Within r2SCAN+D3(BJ)-ATM, SrLa₂ZnO₅ (I4/mcm, no. 140) is found to have a hole effective mass (harmonic mean over directions) of 1.068 m_0 and a Γ-point frequency of the computational cell's topmost phonon branch of 651.2 cm-1.